AlB2-type zirconium diboride, Ag_Zr, 1 in 8; BLYP; density of states within about 0.4 eV of the Fermi energy: 0.164 states/eV per atom
CuAlSTe [Cc]; RS-DDH; calculated E_gap: 2.33 eV
intermetallic Ta₂Nb₂W₅ [Immm]; r2SCAN-L; density of states within about 0.4 eV of the Fermi energy: 0.679 states/eV per atom
Ga3N2P [I-4m2], neutral Ga vacancy (next to 2 N and 2 P), 30-atom cell; r2SCAN; mean outward displacement of first-shell atoms from the defect site: -0.155 angstrom; greatest distance moved by any host atom: 0.598 angstrom
In2PAs [Cm], (010) surface, 6.3 Å film; r2SCAN; electron affinity (EA): 4.44 eV
intermetallic VPt₄Pd₂ [C2/m], (110) surface, 7.0 Å film; PBEsol; density of states within about 0.2 eV of the Fermi energy: 0.708 states/eV per atom
monoclinic zinc molybdate, Ge_O (2-fold site), 6.25% Ge; HSE06 (remark: doubtful: differences from other cells or methods may come from unequal k-meshes, smearings or other settings); maximum atom-resolved spin moment: 1.166 μB
zirconium titanium arsenide (ZrTiAs₂) [P6₃mc], Mn_Ti, 1 in 8; HISS; density of states within about 0.4 eV of the Fermi energy: 0.269 states/eV per atom; DOS spin polarization near E_F: 0.68 %; cell spin magnetic moment: 5.683 μB; maximum atom-resolved spin moment: 4.406 μB
In₅P₃S₃ [Pmm2]; PET-OMat-S (machine-learned potential); shear modulus (VRH average): 18.28 GPa; E_Hill: 46.63 GPa; highest phonon frequency at q = 0 for the cell used in the calculation: 351.2 1/cm; VRH Poisson's ratio: 0.276; aggregate compressional wave velocity V_P: 3.763 km/s; S-wave velocity of the polycrystalline material: 2.095 km/s
Mg3Ni8Sn [Cm], neutral Mg vacancy (next to 4 Mg and 12 Ni), 36-atom cell; PBEsol; density of states within about 0.4 eV of the Fermi energy: 0.991 states/eV per atom
iron rhodium sulfide (FeRhS₄) [P2₁/c], neutral V_S (next to 2 Fe, 1 Rh and 1 S), 24-atom cell, from the pure elements; r2SCAN; E_form: 1.61 eV
rubidium silver gold selenide (RbAgAu₂Se₂) [C2/m]; PBEsol; calculated E_gap: 1.06 eV
intermetallic Mg₇InCu₂Ga₂ [I222], close pair; PBEsol; density of states within about 0.4 eV of the Fermi energy: 0.364 states/eV per atom
In2Si2O7 [Fd-3m], H substituting for O (4-fold site), 1 in 28; r2SCAN+D3(BJ); calculated largest spacing between adjacent energy levels near the Fermi level: 2.901 eV; calculated energy of the lowest unoccupied state relative to the highest occupied state: 0.000 eV
InAlS₂Se [Cmc2₁]; HSE06+D3; effective mass of electrons: 0.29 m_0
AgCuAu2Sn2 [Cmme], (010) surface, 19.9 Å film; PBEsol; surface energy σ: 0.79 J/m2
CuGe [P63/mmc], (11-20) surface, 11.3 Å film; mBEEF (remark: doubtful: it includes the strain energy of another functional's geometry); surface energy σ: 0.99 J/m2
Nb₂Mo₂S₇Se [P3m1], Br_S (site 1 of 7), 1 in 21; BEEF-vdW; density of states within about 0.4 eV of the Fermi energy: 0.347 states/eV per atom
Cd4HgSeTe4 [Cm], Zn substituting for Cd (site 4 of 4), 1 in 12; HSE06 (remark: doubtful: it includes the strain energy of another functional's geometry); substitution energy: -0.04 eV
BaSrS₂O₈ [P3̄m1], N_O (1-fold site), 1 in 24; SevenNet-l3i5 (machine-learned potential); substitution energy: 4.55 eV
intermetallic TaNb₂ [I4/mmm], (001) surface, 14.8 Å film; PBEsol; surface energy σ: 2.58 J/m2
intermetallic Hf₃ZrZn₂In₅ [Pm]; PET-OMat-S (machine-learned potential); S-wave velocity of the polycrystalline material: 2.249 km/s; elastic Debye temperature θ_D: 270.4 K
copper bismuth oxide (CuBiO₃), (001)-cut slab, about 13 Å thick (on the ordered crystal's own axes), with As for the outermost Bi; PBEsol+D3(BJ); IP: 6.29 eV
intermetallic VPd₆Cu₅ [Cmmm], (010) surface, 11.7 Å film; optPBE-vdW (remark: doubtful: it includes the strain energy of another functional's geometry); surface energy σ: 1.52 J/m2